DFT results

formula & theory & remark & result \\
\hline
Y₂C(0001)/cubic ZrO₂(111) & r²SCAN+rVV10 & this method failed a lab check: work of separation & work of separation 1.86 J/m² \\
PtS₂(0001)/rhombohedral InSe(0001) & r²SCAN+rVV10 & - & work of separation 0.241 J/m²; shortest distance across 3.44 Å; interface dipole 0.0616 eV \\
LaPd₃(111)/MoSe₂(0001) & r²SCAN+rVV10 & this method failed a lab check: work of separation & work of separation 1.04 J/m² \\
P42/mbc PdSe(100) on Fm-3m Mg2Si(111) & r²SCAN+rVV10 & - & work of separation 1.35 J/m²; shortest distance across 2.38 Å; interface dipole 2.17 eV \\
Ag(111) deposited on AlF₃(011̄2) & r²SCAN+rVV10 with HSE06 band edges & this method failed a lab check: a barrier's change between two metals on one substrate & electron barrier 1.87 eV; hole barrier 8.87 eV \\
KCl(100)/MgTe(101̄0) heterointerface & r²SCAN+rVV10 with HSE06 band edges & - & valence offset (film less substrate) -2.90 eV; conduction offset (film less substrate) 0.576 eV \\
Ag₃Sn(001)/tetragonal MoO₂(100) & r²SCAN+rVV10 & - & work of separation 0.764 J/m²; shortest distance across 2.14 Å; contact potential -1.78 eV \\
ZrN(100) deposited on BaO₂(001) & r²SCAN+rVV10 with HSE06 band edges & this method failed a lab check: a barrier's change between two metals on one substrate & electron barrier 1.71 eV; hole barrier 2.15 eV \\